| formula | space group | case | functional | remark | result |
|---|---|---|---|---|---|
| LuYO₃ | R3c | - | r2SCAN+rVV10 | - | density 7.44 g/cm^3; cohesive energy of the solid 7.37 eV atom⁻¹ |
| CdCrO₄ | I4₁/amd | - | r2SCAN | - | electron Fröhlich coupling constant α 7.08; dimensionless Fröhlich parameter α (holes) 5.12; large hole polaron binding energy 240.9 meV; average LO phonon energy 44 meV; high-frequency dielectric constant ε∞ used in the polaron model 4.19; ε_static (polaron model input) 11.1 |
| elpasolite Cs₂NaScCl₆ | - | start: r²SCAN | G0W0 from r2SCAN | - | minimum direct G0W0 band gap (r2SCAN starting point) 7.42 eV; minimum direct gap minus fundamental gap from G0W0 on top of r2SCAN 0.00 eV |
| CaZnP2 | P4/mmm | - | r2SCAN | - | average volume per atom 20.8 Å³ per atom |
| Pb₂InSbO₆ | R3 | - | r2SCAN | - | electronic part of the relative permittivity at the r²SCAN level 5.38 |
| TaSiAs | P4/nmm | - | r2SCAN+rVV10, for the best-conducting or the mean polarisation | above a zero of ε1 at 0.67 eV that is too damped to count | Epl of the lowest plasmon mode (best-conducting or average polarization) 21.43 eV |
| Na₄SnW₃O₁₂ | Cc | gap: G0W0 | G0W0 from r2SCAN | - | calculated smallest direct gap from G₀W₀, neglecting the electron–hole interaction 5.64 eV |
| Mg2SnS4 | Pnma | - | r2SCAN | - | static k value 10.2 |